## Cl-adsorbed Ge(100) (θ = 7.8 Cl/nm², clean starting surface: p(2×2), buckled dimers), removal of one surface atom as GeCl2(g), 1.28 nm² cell
HSE06//r2SCAN+rVV10 results
remark: not checked against measurements; a rebuilt layer, which a real surface needn't reach; an upper bound
ΔE_removal at the most favorable site found, with any ligands drawn from the surface: 0.49 eV